{"compound": "gas-phase formation of AlH(CH3)Br and CH4 from AlH(CH3)2 and HBr by protonolysis", "method": "CCSD(T)//ωB97X-D3(BJ)", "remark": "the same calculation in ωB97M-V missed its lab check on activation energies; its basis overbinds saddles with such heavy atoms, so the barrier is probably too low", "ΔH‡(298 K) relative to separated reactants on the singlet surface [kJ mol⁻¹]": 1.8}